Relaxed structures from a DFT study of these cases:
- bis(ethylcyclopentadienyl)ruthenium adsorbed on a full inhibitor layer of aniline (bound by aniline + OH* → C6H6N* + H2O; 3.8 per nm²) on a disordered RuO2 layer on Ru(0001), with 3.8 OH per nm² (a model of ruthenium's native oxide)
- the reaction Ru(EtCp)2 → C14H17Ru* + H* (by C-H scission, on the surface's metal atoms; Ru(EtCp)2 = bis(ethylcyclopentadienyl)ruthenium) at a full inhibitor layer of aniline (bound by aniline + OH* → C6H6N* + H2O; 3.8 per nm²) on a disordered RuO2 layer on Ru(0001), with 3.8 OH per nm² (a model of ruthenium's native oxide)
- the reaction [C6H5N]H* + Ru(EtCp)2 → [C6H5N]Ru(EtCp)* + EtCpH (Ru(EtCp)2 = bis(ethylcyclopentadienyl)ruthenium) at a full inhibitor layer of aniline (bound by aniline + OH* → C6H6N* + H2O; 3.8 per nm²) on a disordered RuO2 layer on Ru(0001), with 3.8 OH per nm² (a model of ruthenium's native oxide)
- bis(ethylcyclopentadienyl)ruthenium adsorbed on a full inhibitor layer of aniline (bound by aniline + OH* → C6H6N* + H2O; 3.8 per nm²), less one molecule per cell, on a disordered RuO2 layer on Ru(0001), with 3.8 OH per nm² (a model of ruthenium's native oxide)
- the reaction Ru(EtCp)2 → C14H17Ru* + H* (by C-H scission, on the surface's metal atoms; Ru(EtCp)2 = bis(ethylcyclopentadienyl)ruthenium) at a full inhibitor layer of aniline (bound by aniline + OH* → C6H6N* + H2O; 3.8 per nm²), less one molecule per cell, on a disordered RuO2 layer on Ru(0001), with 3.8 OH per nm² (a model of ruthenium's native oxide)
- the reaction O-H* + Ru(EtCp)2 → O-Ru(EtCp)* + EtCpH (Ru(EtCp)2 = bis(ethylcyclopentadienyl)ruthenium) at a full inhibitor layer of aniline (bound by aniline + OH* → C6H6N* + H2O; 3.8 per nm²), less one molecule per cell, on a disordered RuO2 layer on Ru(0001), with 3.8 OH per nm² (a model of ruthenium's native oxide)
- the reaction [C6H5N]H* + Ru(EtCp)2 → [C6H5N]Ru(EtCp)* + EtCpH (Ru(EtCp)2 = bis(ethylcyclopentadienyl)ruthenium) at a full inhibitor layer of aniline (bound by aniline + OH* → C6H6N* + H2O; 3.8 per nm²), less one molecule per cell, on a disordered RuO2 layer on Ru(0001), with 3.8 OH per nm² (a model of ruthenium's native oxide)

They can include metastable forms and reference structures, such as a clean host or a free molecule. Learned potentials proposed many of the starting structures, and made any amorphous part.

A slab (C50H54N6O29Ru92, net moment 2.4 μB), relaxed in r2SCAN+rVV10 with the first 25 atoms held:
231
Lattice="13.485 0 0 -6.7425 11.6784 0 0 0 32.5" pbc="T T F"
Ru 1.348 0.779 6
Ru 4.045 0.779 6
Ru 6.742 0.779 6
Ru 9.439 0.779 6
Ru 12.136 0.779 6
Ru 0 3.114 6
Ru 2.697 3.114 6
Ru 5.394 3.114 6
Ru 8.091 3.114 6
Ru 10.788 3.114 6
Ru -1.349 5.45 6
Ru 1.348 5.45 6
Ru 4.045 5.45 6
Ru 6.742 5.45 6
Ru 9.439 5.45 6
Ru -2.697 7.786 6
Ru 0 7.786 6
Ru 2.697 7.786 6
Ru 5.394 7.786 6
Ru 8.091 7.786 6
Ru -4.046 10.121 6
Ru -1.349 10.121 6
Ru 1.348 10.121 6
Ru 4.045 10.121 6
Ru 6.742 10.121 6
Ru 5.378 1.557 8.044
Ru -1.351 3.901 8.037
Ru 1.34 3.898 8.021
Ru 4.032 3.901 8.045
Ru 6.742 3.873 8.037
Ru 9.425 3.879 8.011
Ru -2.677 6.229 8.026
Ru -0.023 6.247 8.035
Ru 2.724 6.241 8.045
Ru 8.085 6.248 8.046
Ru -1.355 8.567 8.045
Ru 1.356 8.57 8.033
Ru 6.744 8.556 8.029
Ru -5.378 10.917 8.041
Ru -2.706 10.906 8.038
Ru 0.006 1.541 8.074
Ru 8.1 1.545 8.076
Ru 10.797 1.535 8.057
Ru 2.679 1.562 8.078
Ru 5.404 6.226 8.061
Ru -4.043 8.552 8.058
Ru 4.081 8.589 8.087
Ru -0.004 10.894 8.053
Ru 2.712 10.873 8.077
Ru 5.392 10.915 8.068
Ru 9.448 5.438 10.031
Ru 1.336 5.522 10.02
Ru 6.68 0.755 10.117
Ru 5.447 3.07 10.104
Ru 10.707 3.058 10.05
Ru -0.047 3.187 10.068
Ru 2.576 3.165 10.143
Ru 6.781 5.369 10.086
Ru 4.09 5.469 10.134
Ru -2.699 7.727 10.106
Ru -0.02 7.806 10.102
Ru 2.773 7.794 10.112
Ru 1.251 10.043 10.129
Ru -3.968 10.074 10.117
Ru -1.305 10.149 10.129
Ru 6.817 10.212 10.052
Ru 1.327 0.819 10.192
Ru 9.462 0.827 10.174
Ru 4.029 0.872 10.163
Ru 12.181 0.85 10.21
Ru 8.093 3.019 10.185
Ru -1.31 5.454 10.19
Ru 5.426 7.705 10.187
Ru 8.157 7.784 10.16
Ru 4.231 10.076 10.286
O 2.576 10.758 11.401
O 9.476 2.387 11.604
O -0.716 4.243 11.761
O 9.532 5.096 11.933
O -2.908 9.839 11.886
O 6.495 0.752 12.038
O 1.145 6.038 11.982
O 4.015 1.389 12.082
O 2.22 3.412 12.107
O 6.913 4.855 12.095
O 2.943 7.969 12.097
O 1.323 1.008 12.242
O 12.015 1.249 12.163
O 5.614 7.468 12.16
O 8.389 7.618 12.204
Ru 6.816 8.969 12.247
O 5.065 10.017 12.229
Ru 4.15 3.34 12.308
O 4.046 5.354 12.251
Ru 6.657 2.742 12.449
Ru 6.485 11.451 12.384
Ru -3.887 11.558 12.445
Ru -0.322 7.427 12.617
Ru 1.593 9.346 12.626
Ru -2.164 5.453 12.744
Ru -3.046 7.988 12.68
Ru -0.935 10.485 12.722
O -5.453 10.33 12.927
Ru 0.857 4.481 13.122
Ru 8.223 5.786 13.252
Ru 5.706 5.903 13.34
Ru 2.596 6.408 13.267
O -1.418 8.689 13.517
Ru 9.113 2.98 13.558
O 5.39 3.801 13.714
O 10.94 3.789 13.676
O 0.661 10.586 13.69
H 7.735 0.852 13.76
O -0.543 5.798 13.779
O 1.2 7.826 13.81
O 0.123 2.978 13.921
O -3.439 6.467 13.861
H 4.393 7.95 14.027
N -2.528 11.288 14.012
O 10.125 1.528 14.143
N 7.498 1.801 14.077
Ru 11.979 2.108 14.142
H 4.593 0.514 14.298
N 12.551 0.106 14.393
N 4.279 6.998 14.388
H -4.414 9.375 14.364
H 4.931 11.263 14.368
H 3.015 4.132 14.542
O 7.019 6.682 14.481
O 8.332 4.301 14.552
N 2.254 4.814 14.601
C -3.639 9.399 15.123
C -2.707 10.443 15.132
H 1.252 1.285 15.292
C 7.253 1.722 15.471
C 6.578 11.363 15.49
H 5.906 3.376 15.597
H 8.58 0.043 15.651
H 10.64 4.664 15.664
H 0.596 6.614 15.702
C 4.163 7.049 15.803
H 2.797 8.709 15.751
C 0.965 0.415 15.875
C 1.75 4.813 15.922
H 5.318 9.674 15.934
N 11.917 2.319 16.053
H -4.4 7.679 16.124
C 7.932 0.724 16.187
C 6.42 2.609 16.154
H 5.494 5.407 16.167
C -3.666 8.476 16.162
C 6.189 10.246 16.236
C -1.851 10.581 16.228
H -1.126 11.386 16.242
H 2.82 3.022 16.442
C 0.854 5.793 16.357
C 3.348 8.023 16.389
H 12.43 1.569 16.514
C 10.513 4.225 16.643
C 4.832 6.137 16.615
C 2.105 3.769 16.782
C 1.657 0.051 17.02
C 11.154 3.01 16.95
C -2.775 8.581 17.219
H 2.522 0.625 17.329
H 9.216 5.766 17.332
C -1.879 9.649 17.253
C 6.896 9.884 17.373
C 6.25 2.48 17.525
C 7.782 0.631 17.561
C 9.733 4.851 17.598
C 0.29 5.691 17.618
C 3.209 8.08 17.767
C -5.489 10.633 17.777
H -0.422 6.444 17.938
H 6.577 9.015 17.939
H 5.58 3.162 18.037
C 1.539 3.679 18.045
C 4.682 6.198 17.995
H -2.785 7.847 18.017
H -1.179 9.754 18.075
H 1.587 11.549 18.106
C 6.932 1.5 18.239
H 2.564 8.832 18.207
C 11.018 2.483 18.256
H 11.506 1.543 18.495
C 0.619 4.636 18.462
H 5.217 5.49 18.617
C 3.872 7.164 18.579
H 1.811 2.862 18.705
H -4.938 10.369 18.671
H 3.823 1.593 18.874
C 9.596 4.319 18.878
C 10.256 3.134 19.204
H 6.796 1.41 19.31
H 0.201 1.294 19.376
H 0.153 4.558 19.437
H 8.977 4.819 19.614
H 3.755 7.203 19.655
H -2.794 10.727 19.754
C 3.953 1.283 19.899
H 3.707 4.028 20.072
H 10.159 2.709 20.197
H 6.229 3.782 20.193
C 0.36 1.133 20.431
C -2.714 11.613 20.366
H 7.095 10.579 20.601
C 4.115 2.166 21.016
C 4.197 3.66 20.978
C 5.645 4.155 21.038
H 5.688 5.246 21.026
C -6.293 11.542 21.079
Ru 2.338 0.932 21.322
H 0.526 3.211 21.26
C 0.537 2.143 21.426
H 3.639 4.074 21.823
C -2.502 11.651 21.778
H 6.133 3.809 21.952
C 4.298 1.345 22.176
H -2.399 10.795 22.428
C 0.682 0.094 22.469
C 0.738 1.508 22.694
H 4.457 1.711 23.18
H -5.94 11.008 23.221
H 1.418 3.156 23.836
C 0.893 2.212 24.006
H -0.104 2.483 24.377
H 2.597 1.08 24.709
C 1.617 1.396 25.069
H 1.053 0.5 25.332
H 1.753 1.979 25.981

A slab (C50H54N6O29Ru92, net moment 3.4 μB), relaxed in r2SCAN+rVV10 with the first 25 atoms held:
231
Lattice="13.485 0 0 -6.7425 11.6784 0 0 0 32.5" pbc="T T F"
Ru 1.348 0.779 6
Ru 4.045 0.779 6
Ru 6.742 0.779 6
Ru 9.439 0.779 6
Ru 12.136 0.779 6
Ru 0 3.114 6
Ru 2.697 3.114 6
Ru 5.394 3.114 6
Ru 8.091 3.114 6
Ru 10.788 3.114 6
Ru -1.349 5.45 6
Ru 1.348 5.45 6
Ru 4.045 5.45 6
Ru 6.742 5.45 6
Ru 9.439 5.45 6
Ru -2.697 7.786 6
Ru 0 7.786 6
Ru 2.697 7.786 6
Ru 5.394 7.786 6
Ru 8.091 7.786 6
Ru -4.046 10.121 6
Ru -1.349 10.121 6
Ru 1.348 10.121 6
Ru 4.045 10.121 6
Ru 6.742 10.121 6
Ru 5.378 1.556 8.045
Ru -1.351 3.901 8.039
Ru 1.34 3.898 8.021
Ru 4.033 3.901 8.045
Ru 6.742 3.872 8.038
Ru 9.425 3.879 8.012
Ru -2.677 6.229 8.026
Ru -0.023 6.247 8.035
Ru 2.724 6.242 8.045
Ru 8.085 6.249 8.046
Ru -1.355 8.567 8.045
Ru 1.356 8.57 8.033
Ru 6.744 8.556 8.029
Ru -5.377 10.917 8.041
Ru -2.706 10.906 8.038
Ru 0.006 1.541 8.074
Ru 8.1 1.546 8.076
Ru 10.797 1.535 8.057
Ru 2.679 1.562 8.077
Ru 5.404 6.226 8.061
Ru -4.043 8.552 8.058
Ru 4.08 8.589 8.087
Ru -0.003 10.895 8.052
Ru 2.712 10.873 8.077
Ru 5.391 10.915 8.069
Ru 9.448 5.437 10.03
Ru 1.336 5.521 10.02
Ru 6.68 0.755 10.116
Ru 5.443 3.07 10.105
Ru 10.706 3.057 10.052
Ru -0.047 3.185 10.069
Ru 2.578 3.165 10.141
Ru 6.781 5.368 10.085
Ru 4.09 5.468 10.133
Ru -2.699 7.726 10.107
Ru -0.02 7.807 10.102
Ru 2.772 7.794 10.113
Ru 1.251 10.043 10.128
Ru -3.965 10.072 10.119
Ru -1.303 10.15 10.125
Ru 6.818 10.211 10.052
Ru 1.327 0.819 10.19
Ru 9.461 0.827 10.174
Ru 12.18 0.85 10.209
Ru 4.029 0.869 10.162
Ru 8.093 3.02 10.183
Ru -1.308 5.457 10.194
Ru 5.425 7.704 10.188
Ru 8.157 7.784 10.16
Ru 4.231 10.076 10.286
O 2.575 10.758 11.402
O 9.473 2.383 11.614
O -0.721 4.24 11.758
O 9.531 5.095 11.932
O -2.916 9.835 11.892
O 6.495 0.744 12.036
O 1.146 6.033 11.981
O 4.016 1.381 12.084
O 2.223 3.404 12.105
O 6.913 4.85 12.092
O 2.945 7.969 12.096
O 1.322 1.002 12.242
O 12.005 1.246 12.164
O 4.047 5.347 12.249
O 5.612 7.466 12.16
O 8.387 7.617 12.203
Ru 6.813 8.967 12.246
O 5.063 10.015 12.227
Ru 4.151 3.33 12.312
Ru 6.656 2.732 12.45
Ru 6.483 11.449 12.384
Ru -3.889 11.552 12.45
Ru -0.322 7.423 12.616
Ru 1.592 9.343 12.624
Ru -2.167 5.449 12.745
Ru -3.049 7.983 12.682
Ru -0.941 10.476 12.722
O -5.458 10.327 12.931
Ru 0.858 4.475 13.121
Ru 8.22 5.785 13.247
Ru 5.706 5.9 13.336
Ru 2.6 6.407 13.264
O -1.42 8.682 13.52
Ru 9.114 2.956 13.563
O 5.394 3.796 13.711
O 10.935 3.788 13.679
O 0.655 10.578 13.69
H 7.724 0.834 13.757
O -0.543 5.794 13.776
O 1.203 7.82 13.807
O 0.126 2.978 13.913
O -3.443 6.464 13.862
N -2.533 11.275 14.018
N 7.491 1.783 14.076
Ru 11.977 2.106 14.131
H 4.398 7.944 14.053
O 10.126 1.525 14.193
H 4.59 0.499 14.306
N 12.543 0.099 14.384
N 4.283 6.985 14.394
H -4.413 9.348 14.36
H 4.918 11.265 14.354
H 3.018 4.131 14.535
O 8.317 4.29 14.529
O 7.02 6.681 14.477
N 2.255 4.81 14.595
C -3.647 9.383 15.129
C -2.719 10.431 15.139
H 1.268 1.234 15.283
C 7.232 1.695 15.468
C 6.555 11.348 15.487
H 5.819 3.294 15.583
H 8.618 0.066 15.661
H 10.481 4.544 15.705
H 0.581 6.597 15.698
C 4.173 7.004 15.812
H 2.794 8.653 15.806
C 0.954 0.38 15.876
C 1.745 4.801 15.912
H 5.255 9.692 15.935
N 11.958 2.323 16.048
C 6.353 2.542 16.143
H 5.518 5.363 16.131
H -4.41 7.665 16.137
C 7.933 0.716 16.189
C -3.684 8.469 16.176
C 6.135 10.248 16.241
C -1.876 10.582 16.244
C 0.837 5.771 16.347
H -1.155 11.389 16.259
H 2.825 3.014 16.427
C 3.354 7.957 16.424
H -0.922 1.633 16.492
C 4.852 6.077 16.599
C 10.403 4.087 16.68
C 2.1 3.752 16.765
C 1.624 0.017 17.035
C 11.155 2.931 16.966
C -2.809 8.591 17.245
H 2.501 0.573 17.343
C -1.917 9.663 17.28
H 8.988 5.505 17.405
C 6.821 9.885 17.39
C 6.158 2.39 17.509
C 7.758 0.603 17.559
C 0.256 5.649 17.598
C 9.586 4.635 17.653
C 3.22 7.978 17.804
C -5.553 10.617 17.799
H -0.468 6.391 17.916
H 5.45 3.04 18.013
C 1.52 3.646 18.021
C 4.707 6.102 17.981
H 6.479 9.028 17.961
H -2.832 7.868 18.053
H -1.233 9.782 18.113
H 1.58 11.535 18.106
C 6.86 1.429 18.228
C 11.092 2.383 18.269
H 2.57 8.714 18.265
C 0.582 4.587 18.434
H 11.669 1.489 18.488
H 5.249 5.382 18.583
C 3.892 7.048 18.591
H 1.792 2.824 18.675
H -5.021 10.349 18.702
C 9.52 4.08 18.93
H 3.708 1.567 18.957
C 10.289 2.954 19.234
H 6.703 1.32 19.294
H 0.101 4.492 19.4
H 8.872 4.514 19.682
H 3.777 7.058 19.668
H 0.102 1.991 19.82
H -2.973 10.685 19.793
C 3.861 1.236 19.972
H 10.246 2.514 20.224
H 6.232 3.638 20.172
H 3.717 3.976 20.186
H 6.815 11.033 20.357
C -2.842 11.557 20.415
C 0.313 1.538 20.777
C 5.706 4.031 21.045
H 5.783 5.121 21.025
C 0.292 0.139 21.063
C 4.106 2.094 21.093
C 4.242 3.583 21.064
H 1.214 4.183 21.314
H -1.301 4.145 21.371
Ru 2.293 0.933 21.458
C -2.571 11.564 21.817
H 6.231 3.672 21.933
H 3.745 4.012 21.939
C 0.636 2.246 21.981
C 4.297 1.247 22.234
C 0.683 3.729 22.157
C -0.716 4.339 22.273
H -0.664 5.42 22.417
H -2.476 10.695 22.45
C -6.14 11.648 22.447
C 0.809 1.265 23.011
H -6.078 10.708 22.972
H -1.258 3.907 23.117
H 1.267 3.963 23.052
H 4.506 1.586 23.238
H 1.056 1.479 24.04

A slab (C50H54N6O29Ru92, net moment 3.8 μB), relaxed in r2SCAN+rVV10 with the first 25 atoms held:
231
Lattice="13.485 0 0 -6.7425 11.6784 0 0 0 32.5" pbc="T T F"
Ru 1.348 0.779 6
Ru 4.045 0.779 6
Ru 6.742 0.779 6
Ru 9.439 0.779 6
Ru 12.136 0.779 6
Ru 0 3.114 6
Ru 2.697 3.114 6
Ru 5.394 3.114 6
Ru 8.091 3.114 6
Ru 10.788 3.114 6
Ru -1.349 5.45 6
Ru 1.348 5.45 6
Ru 4.045 5.45 6
Ru 6.742 5.45 6
Ru 9.439 5.45 6
Ru -2.697 7.786 6
Ru 0 7.786 6
Ru 2.697 7.786 6
Ru 5.394 7.786 6
Ru 8.091 7.786 6
Ru -4.046 10.121 6
Ru -1.349 10.121 6
Ru 1.348 10.121 6
Ru 4.045 10.121 6
Ru 6.742 10.121 6
Ru 5.388 1.556 8.05
Ru -1.353 3.897 8.048
Ru 1.346 3.889 8.036
Ru 6.74 3.87 8.014
Ru 9.416 3.878 8.04
Ru -2.672 6.224 8.031
Ru -0.028 6.238 8.036
Ru 2.713 6.239 8.037
Ru 5.39 6.235 8.033
Ru 8.095 6.251 8.026
Ru -4.04 8.553 8.043
Ru -1.349 8.569 8.043
Ru 1.348 8.573 8.028
Ru 6.743 8.556 8.016
Ru -5.377 10.92 8.035
Ru -2.709 10.905 8.039
Ru 0.005 1.544 8.079
Ru 8.093 1.537 8.084
Ru 10.792 1.532 8.073
Ru 2.689 1.57 8.088
Ru 4.037 3.891 8.072
Ru 4.076 8.595 8.076
Ru -0.01 10.904 8.063
Ru 2.705 10.875 8.057
Ru 5.385 10.923 8.065
Ru 6.759 5.393 10.018
Ru 9.442 5.441 10.03
Ru 1.329 5.512 10.022
Ru 6.813 10.223 10.03
Ru 10.689 3.048 10.088
Ru 5.439 3.088 10.111
Ru -0.051 3.18 10.084
Ru 4.075 5.474 10.112
Ru -2.696 7.725 10.09
Ru -0.013 7.8 10.102
Ru 2.759 7.794 10.088
Ru 8.165 7.781 10.138
Ru 1.244 10.045 10.13
Ru -3.995 10.073 10.099
Ru -1.318 10.139 10.149
Ru 1.339 0.814 10.187
Ru 6.68 0.779 10.159
Ru 9.454 0.848 10.207
Ru 12.191 0.848 10.225
Ru 4.05 0.872 10.178
Ru 8.1 3.022 10.176
Ru 2.595 3.168 10.192
Ru -1.318 5.444 10.24
Ru 5.415 7.709 10.153
Ru 4.225 10.081 10.278
O 2.571 10.737 11.405
O 9.405 2.337 11.6
O -0.721 4.146 11.823
O -2.813 9.768 11.822
O 9.492 5.039 11.925
O 6.779 4.986 11.954
O 1.151 5.923 11.993
O 6.581 0.819 12.101
O 4.071 1.345 12.101
O 5.587 7.484 12.115
O 2.918 7.923 12.058
O 1.38 0.973 12.233
O 12.085 1.226 12.208
O 2.251 3.371 12.155
O 4.039 5.301 12.221
O 8.421 7.631 12.171
Ru 6.828 8.947 12.2
O 5.09 10.009 12.211
Ru 4.209 3.275 12.371
Ru 6.546 11.413 12.35
Ru -3.839 11.497 12.402
Ru -0.297 7.333 12.579
Ru 1.59 9.296 12.605
Ru -2.201 5.38 12.731
Ru -3.021 7.928 12.692
Ru -0.898 10.453 12.703
O -5.395 10.278 12.836
Ru 6.73 2.67 12.975
Ru 8.132 5.8 13.107
Ru 0.85 4.409 13.205
Ru 2.601 6.365 13.245
Ru 5.657 5.94 13.294
O -1.36 8.626 13.457
H 4.337 7.986 13.75
O 0.68 10.526 13.708
O 5.373 3.871 13.813
O 7.966 4.016 13.819
O -0.577 5.735 13.787
O -3.471 6.374 13.832
O 1.195 7.766 13.784
H 7.641 0.548 14.032
O 10.982 3.691 14.024
N -2.532 11.145 13.981
O 0.198 2.908 14.094
Ru 12.13 1.837 14.219
Ru 9.148 2.597 14.234
O 10.347 1.181 14.276
N 4.261 7.128 14.305
H -4.578 9.355 14.31
H 4.562 0.345 14.365
O 7.046 6.677 14.415
N 6.075 11.598 14.409
N 7.46 1.477 14.456
H 3.081 4.133 14.516
H 5.24 11.019 14.522
N 2.313 4.804 14.609
H 1.589 1.23 14.856
H -2.341 4.135 14.871
C -3.728 9.217 14.964
C -2.713 10.181 15.004
H 2.888 9.182 15.218
C -6.491 11.336 15.445
C 1.398 0.443 15.578
H 5.401 2.697 15.663
H 0.387 6.331 15.703
C 4.197 7.529 15.662
C 6.975 1.262 15.767
H 8.897 5.321 15.751
H 8.895 7.515 15.92
C -3.765 8.216 15.937
C 2.07 5.018 15.978
C 3.446 8.666 15.995
C -1.749 10.109 16.005
H -0.944 10.823 15.999
H 1.751 11.473 16.132
H 10.914 1.411 16.242
N 11.832 1.842 16.202
C 9.2 3.251 16.225
C 5.886 1.953 16.286
H 5.844 9.713 16.268
H 10.273 3.312 16.418
C 1.043 5.856 16.421
H 5.488 5.991 16.402
C 6.725 10.335 16.381
H 7.502 4.577 16.496
C 8.596 4.608 16.527
C 7.644 0.318 16.56
H 3.722 3.778 16.553
C 2.232 0.252 16.666
C 4.889 6.856 16.665
H 3.116 0.87 16.772
H 8.794 2.485 16.89
C 2.917 4.41 16.911
C -2.773 8.12 16.895
C -1.765 9.082 16.926
H 0.706 2.881 17.044
C 3.405 9.12 17.303
C 12.374 1.796 17.45
H 2.829 10.007 17.543
C 7.567 10.161 17.471
C 5.449 1.671 17.578
H -2.787 7.32 17.619
C -4.795 10.964 17.624
H -0.978 9.03 17.671
C 7.205 0.056 17.846
C 0.12 2.377 17.802
C 9.06 5.186 17.837
C 0.885 6.078 17.781
H 4.588 2.197 17.977
C 4.833 7.315 17.976
H 0.079 6.721 18.117
H 10.653 0.726 18.194
H 7.459 6.689 18.232
H 7.339 9.39 18.197
H 11.044 4.208 18.262
C 2.764 4.663 18.265
C 4.1 8.448 18.303
C 6.092 0.72 18.357
C 11.609 1.165 18.466
C 10.301 4.95 18.518
C 8.401 6.253 18.53
H -4.132 10.824 18.469
H 0.972 10.992 18.45
C 1.745 5.497 18.708
H 5.364 6.774 18.751
H 3.454 4.219 18.975
C 0.566 2.29 19.11
H 4.071 8.805 19.326
H 5.744 0.508 19.36
H 1.523 2.724 19.367
H 8.384 1.72 19.635
H 6.132 3.206 19.636
C -3.083 5.867 19.612
C 9.223 6.677 19.617
C 12.063 1.101 19.765
H 1.62 5.691 19.766
Ru 8.674 4.605 19.933
C -0.187 1.658 20.096
C 8.154 2.523 20.317
C 6.963 3.311 20.316
H -2.259 5.932 20.306
H 9.001 7.475 20.31
H 11.461 0.609 20.521
H 5.441 5.569 20.867
H 0.184 1.602 21.112
C 8.995 3.002 21.368
C 7.06 4.288 21.359
H 9.975 2.624 21.617
C 5.993 5.256 21.758
C 8.319 4.084 22.011
H 6.457 6.156 22.171
H 4.534 3.768 22.37
C 5.024 4.654 22.778
H 8.695 4.664 22.842
H 4.25 5.372 23.057
H 5.552 4.352 23.684

A slab (C36H36N6O29Ru91, net moment 3.7 μB), relaxed in r2SCAN+rVV10 with the first 25 atoms held:
198
Lattice="13.485 0 0 -6.7425 11.6784 0 0 0 27.5" pbc="T T F"
Ru 1.348 0.779 6
Ru 4.045 0.779 6
Ru 6.742 0.779 6
Ru 9.439 0.779 6
Ru 12.136 0.779 6
Ru 0 3.114 6
Ru 2.697 3.114 6
Ru 5.394 3.114 6
Ru 8.091 3.114 6
Ru 10.788 3.114 6
Ru -1.349 5.45 6
Ru 1.348 5.45 6
Ru 4.045 5.45 6
Ru 6.742 5.45 6
Ru 9.439 5.45 6
Ru -2.697 7.786 6
Ru 0 7.786 6
Ru 2.697 7.786 6
Ru 5.394 7.786 6
Ru 8.091 7.786 6
Ru -4.046 10.121 6
Ru -1.349 10.121 6
Ru 1.348 10.121 6
Ru 4.045 10.121 6
Ru 6.742 10.121 6
Ru 5.38 1.557 8.044
Ru -1.351 3.902 8.036
Ru 1.34 3.9 8.023
Ru 4.032 3.9 8.045
Ru 6.743 3.875 8.036
Ru 9.425 3.879 8.011
Ru -2.678 6.229 8.026
Ru -0.023 6.248 8.037
Ru 2.724 6.241 8.046
Ru 8.085 6.248 8.049
Ru -1.355 8.567 8.044
Ru 1.355 8.569 8.035
Ru 6.745 8.555 8.029
Ru -5.377 10.917 8.04
Ru -2.705 10.906 8.036
Ru 0.006 1.543 8.072
Ru 8.1 1.546 8.077
Ru 10.796 1.534 8.056
Ru 2.678 1.563 8.076
Ru 5.405 6.226 8.063
Ru -4.044 8.551 8.058
Ru 4.081 8.589 8.088
Ru -0.003 10.896 8.053
Ru 2.712 10.873 8.076
Ru 5.392 10.913 8.067
Ru 10.708 3.058 10.048
Ru 9.449 5.436 10.033
Ru 1.333 5.524 10.024
Ru 6.817 10.201 10.05
Ru 6.68 0.756 10.121
Ru 5.454 3.071 10.103
Ru -0.052 3.188 10.069
Ru 2.569 3.165 10.144
Ru 6.781 5.369 10.091
Ru 4.091 5.469 10.136
Ru -2.699 7.728 10.104
Ru -0.026 7.807 10.106
Ru 2.772 7.793 10.112
Ru 1.251 10.043 10.129
Ru -3.963 10.073 10.117
Ru -1.302 10.15 10.125
Ru 1.328 0.82 10.189
Ru 9.461 0.827 10.174
Ru 4.029 0.873 10.157
Ru 12.18 0.851 10.198
Ru 8.091 3.023 10.186
Ru -1.309 5.451 10.189
Ru 5.429 7.708 10.188
Ru 8.156 7.787 10.161
Ru 4.232 10.078 10.287
O 2.574 10.759 11.402
O 9.473 2.391 11.597
O -0.716 4.246 11.77
O 9.531 5.105 11.937
O -2.925 9.834 11.893
O 6.497 0.754 12.044
O 1.131 6.044 11.987
O 12.033 1.263 12.141
O 4.014 1.395 12.069
O 2.215 3.417 12.11
O 6.913 4.854 12.106
O 2.939 7.975 12.094
O 1.329 1.011 12.238
O 4.05 5.358 12.249
O 5.626 7.468 12.162
O 8.39 7.617 12.21
O 5.072 10.021 12.228
Ru 4.151 3.346 12.295
Ru 6.822 8.974 12.252
Ru 6.496 11.454 12.384
Ru -3.882 11.562 12.439
Ru 6.654 2.746 12.457
Ru -0.335 7.44 12.637
Ru 1.588 9.35 12.628
Ru -3.048 7.98 12.668
Ru -0.95 10.478 12.733
Ru -2.166 5.456 12.75
O -5.447 10.335 12.937
Ru 0.853 4.487 13.13
Ru 8.225 5.784 13.267
Ru 5.705 5.906 13.347
Ru 2.593 6.411 13.258
O -1.448 8.695 13.547
Ru 9.12 2.962 13.557
O 5.386 3.788 13.722
O 10.937 3.775 13.657
O 0.648 10.581 13.697
H 7.712 0.853 13.789
O -0.545 5.804 13.796
O 1.198 7.83 13.813
O -3.44 6.482 13.866
O 0.118 2.988 13.954
H 4.389 7.963 13.965
N -2.51 11.336 13.997
O 10.117 1.474 14.078
N 7.492 1.808 14.097
Ru 11.976 2.093 14.103
H 4.611 0.579 14.219
H 4.92 11.251 14.338
N 12.537 0.1 14.38
N 4.274 7.028 14.368
H -4.331 9.374 14.387
H 3.038 4.112 14.469
O 7.018 6.669 14.499
O 8.375 4.296 14.558
N 2.286 4.799 14.577
C -3.671 9.553 15.228
C -2.759 10.612 15.186
H 1.233 1.289 15.306
C 7.262 1.758 15.491
H -1.596 4.896 15.521
C 6.511 11.414 15.533
H 6.109 3.552 15.636
H 2.84 8.864 15.605
H 1.661 11.624 15.658
H 0.737 6.614 15.793
C 4.131 7.152 15.774
C 0.886 0.475 15.934
C 1.879 4.799 15.927
N 11.776 2.294 16.003
H 5.186 9.792 16.023
C 7.843 0.695 16.201
C 6.538 2.73 16.186
H 5.401 0.084 16.317
H 5.365 5.467 16.25
C 3.345 8.188 16.289
C 6.043 10.374 16.341
C -2.037 10.933 16.338
H 2.952 2.985 16.355
C -2.198 4.622 16.373
C 1.051 5.801 16.436
H -4.548 7.998 16.39
C -3.822 8.805 16.384
H 11.802 1.4 16.489
C 4.736 6.254 16.649
C 11.196 3.272 16.752
C 2.294 3.752 16.756
H -2.748 6.62 16.806
C -2.836 5.59 17.119
C 1.48 0.203 17.155
H 2.34 0.78 17.468
C -3.068 9.1 17.514
C -2.184 10.173 17.487
C 7.688 0.61 17.576
C 6.368 2.617 17.558
C 6.645 10.11 17.563
C 3.179 8.325 17.658
C 0.642 5.74 17.759
C 10.495 2.934 17.931
C 4.555 6.392 18.019
H 2.559 9.127 18.043
C -5.757 10.875 17.98
H 5.788 3.369 18.08
C 1.871 3.699 18.075
H -0.004 6.519 18.147
H 1.399 11.462 18.112
H 10.435 1.892 18.227
H 6.258 9.309 18.181
C 6.941 1.562 18.261
C 9.917 5.248 18.252
H -3.183 8.511 18.417
H -1.602 10.428 18.366
C 3.78 7.424 18.531
C 1.041 4.693 18.581
H 2.189 2.88 18.71
C 9.854 3.914 18.661
H 5.029 5.686 18.692
H 9.403 6.013 18.823
H -5.285 10.68 18.935
H 6.809 1.484 19.334
H 9.292 3.642 19.546
H 0.705 4.65 19.61
H 3.639 7.521 19.601
